compound, case, theory, remark, result
otherwise H-covered Si(001)-2×1, "reaction F* + H* → HF(g) (recombinative desorption) at facing atoms of two dimer rows (Si-F and Ge-H), 2.36 nm² cell", RPBE//r²SCAN+rVV10, "not checked against measurements; a state with two lone dangling bonds may have a lower, spin-polarized form", energy of the separated products relative to the initial state 2.67 eV; reaction energy with the products still adsorbed 2.55 eV; energy required to desorb the gaseous product 0.12 eV
vitreous Y2Si2O7, "reaction Si-O + NH3 → Si-NH2 + H-O of one molecule with one Si-O bond, mean over 3 typical bonds", r²SCAN on r²SCAN+rVV10 geometries, the same calculation in r2SCAN+rVV10 missed its lab check on reaction energies; a learned potential made the glass; the search is unsure in glasses with a metal; at some sites it includes a lasting rearrangement of the glass, "reaction energy ΔE referenced to the isolated molecule and the bare glass, negative if favorable 1.59 eV"
TaNI3* decomposition to TaI3* + N* on the N termination of ε-TaN(10-11), -, r²SCAN+rVV10//rev-vdW-DF2, this method puts whole depositions too far uphill, reaction energy for separately adsorbed reactants and products 0.65 eV
"loss of one H atom from adsorbed HCOOH to the Ru(0001) surface, leaving HCOO* and H*, at a PF3 precoverage of 2.9 per nm²", 1.02 nm² cell, optB88-vdW//rev-vdW-DF2, not checked against measurements, reaction energy for separately adsorbed reactants and products -0.97 eV
CCHCHCHCCC* fragmentation step giving CCHCHCHC* + C2* on a RuAl(110) slab with an Al/Ru mixed termination, -, rev-vdW-DF2, not checked against measurements, reaction energy for separately adsorbed reactants and products -0.27 eV
the reaction Ir(cod)(Cp)* → Ir(Cp)* + cod* on Ir(211), "cod: 1,5-cyclooctadiene", optB88-vdW//rev-vdW-DF2, "this method puts whole depositions too far uphill; an adsorbate's ring lies on the surface, and has nearly left its metal", reaction energy for separately adsorbed reactants and products -1.63 eV
vitreous Hf2Si2O5N2, "reaction Hf-N + H2 → Hf-H + H-N of one molecule with one Hf-N bond, at one 2.05 Å bond picked for a low transition state, with the attacked Hf bonded to 4 O and 1 N, and the leaving N to 1 Si and 2 Hf at angles of 99° and 122° to the bond", PBE0-D3(BJ) on r²SCAN+rVV10 geometries, the same calculation in r2SCAN+rVV10 missed its lab check on reaction energies; a learned potential made the glass; other bonds change too; the search is unsure in glasses with a metal; the attacked bond doesn't fully break, "reaction energy ΔE referenced to the isolated molecule and the bare glass, negative if favorable -0.19 eV"
amorphous As2Se3, "reaction As-As + HCl → As-Cl + H-As of one molecule with one As-As bond, at one 2.55 Å bond picked for a low transition state, with the attacked As bonded to 2 Se and 1 As, and the leaving As to 1 Se and 2 As at angles of 85° and 101° to the bond", PBE0-D3(BJ) on r²SCAN+rVV10 geometries, the same calculation in r2SCAN+rVV10 missed its lab check on reaction energies; a learned potential made the glass, "reaction energy ΔE referenced to the isolated molecule and the bare glass, negative if favorable -0.05 eV"